r2SCAN gives Be<sub>2</sub>Ni<sub>2</sub>Si (space group P3m1) a shear modulus of 96 GPa and a Young's modulus of 242 GPa.

r2SCAN predicts that SmNiZn2 (space group Cmcm) has a formation energy of -0.42 eV/atom.